crystal & symmetry & system & method & result \\
\hline
BiSn$_2$Cu$_3$ & No. 194 & - & DFT (r2SCAN) & unit-cell edge length a 4.224 Å; c-axis length 15.19 Å \\
H4MnAs3NS6 & R3 & O substituting for N, 1 in 4 & DFT (r2SCAN) & unit-cell edge length a 9.127 Å; c-axis length 11.18 Å; average distance from the dopant site to its 4 nearest neighbors 1.324 Å; change in average atomic volume -2.313 % \\